Within r²SCAN, K_i in amorphous MgAl2O4 (EF = (E_VBM + E_CBM)/2) (remark: not checked against measurements; a learned potential made the glass) is found to have a most stable charge state of 1 e.
an extra Mg atom in amorphous LaAlO3 (Fermi level at mid-gap) was studied in DD-PBE0 on r2SCAN geometries (remark: not checked against measurements; a learned potential made the glass), where its most stable charge state equals 2 e.
Within DD-PBE0 on r2SCAN geometries, La_i in amorphous InGaZnO4 (EF = (E_VBM + E_CBM)/2) (remark: not checked against measurements; a learned potential made the glass) is found to have a most stable charge state of 3 e.
an extra Li atom in amorphous Sc2O3 (Fermi level at mid-gap) was studied in DD-PBE0 on r2SCAN geometries (remark: not checked against measurements; a learned potential made the glass), where its most stable charge state equals 1 e.
an excess Rb atom dissolved in fluorosilicate glass (SiOF) at 7% F (EF = (E_VBM + E_CBM)/2) was studied in r²SCAN (remark: not checked against measurements; the glass is a bond-switching model), where its most stable charge state equals 1 e.
Substitutional Te on the Si site at the 30° Shockley partial dislocation in Si (silicon) [Fd-3m, No. 227] (Burgers vector 1/6⟨112⟩, line along ⟨110⟩, glide plane (111), core structure: glide set, with its core atoms paired along the line, one defect per 15.4 Å of line) was studied in HSE06 on r2SCAN geometries (remark: not checked against measurements), where its most stable charge state (at the core, Fermi level at mid-gap) equals 1 e, its most stable charge state (in the bulk, Fermi level at mid-gap) equals 2 e, its transition level above the bulk valence band (+2/+1, at the core) equals 0.44 eV, its transition level above the bulk valence band (+1/0, at the core) equals 0.62 eV, its transition level above the bulk valence band (+2/+1, in the bulk) equals 0.76 eV and its transition level above the bulk valence band (+1/0, in the bulk) equals 1.03 eV.
Within PBEsol on r2SCAN geometries, an extra Ru atom in borosilicate glass with four B to 15 Si (Fermi level at mid-gap) (remark: not checked against measurements; the glass is a bond-switching model) is found to have a most stable charge state of 0.00 e.
Within DD-PBE0 on r2SCAN geometries, Cs_i in amorphous Si3N4 (EF = (E_VBM + E_CBM)/2) (remark: not checked against measurements; a learned potential made the glass; the guest binds to a flaw of the glass in some cells) is found to have a most stable charge state of 1 e.
one Ga interstitial in carbon-doped oxide (SiCOH) with one in four bridges being CH2 (EF = (E_VBM + E_CBM)/2) was studied in HSE06 on r2SCAN geometries (remark: not checked against measurements; the glass is a bond-switching model), where its most stable charge state equals 1 e.
Within HSE06 on r2SCAN geometries, Ga_i in amorphous AlN (EF = (E_VBM + E_CBM)/2) (remark: not checked against measurements; a learned potential made the glass) is found to have a most stable charge state of 1 e.
an extra K atom in amorphous Si3N4 (Fermi level at mid-gap) was studied in r2SCAN+rVV10 on r2SCAN geometries (remark: not checked against measurements; a learned potential made the glass; the guest binds to a flaw of the glass in some cells), where its most stable charge state equals 1 e.
C_As at the Ga core of the 90° Shockley partial dislocation in GaAs (gallium arsenide) [F-43m, No. 216] (Burgers vector 1/6⟨112⟩, line along ⟨110⟩, glide plane (111), core structure: glide set, with the double-period reconstruction, one defect per 16.0 Å of line) was studied in HSE06 on r2SCAN geometries (remark: not checked against measurements), where its most stable charge state (at the core, Fermi level at mid-gap) equals 1 e and its most stable charge state (in the bulk, Fermi level at mid-gap) equals -1 e.
Na interstitial in hydrogenated amorphous silicon carbonitride (a-SiCN:H, 39 at.% H) (EF = (E_VBM + E_CBM)/2) was studied in HSE06 on r2SCAN geometries (remark: not checked against measurements; the glass is a bond-switching model), where its most stable charge state equals 1 e.
Bi_i in amorphous SiO2 (EF = (E_VBM + E_CBM)/2) was studied in r2SCAN+rVV10 on r2SCAN geometries (remark: not checked against measurements; a learned potential made the glass), where its most stable charge state equals 0.00 e.
an excess Ge atom dissolved in fluorosilicate glass (SiOF) at 7% F (EF = (E_VBM + E_CBM)/2) was studied in HSE06 on r2SCAN geometries (remark: not checked against measurements; the glass is a bond-switching model; no lower charge was tried), where its most stable charge state equals 1 e.
Cu_i in amorphous SrTiO3 (EF = (E_VBM + E_CBM)/2) was studied in PBEsol on r2SCAN geometries (remark: not checked against measurements; a learned potential made the glass), where its most stable charge state equals 1 e.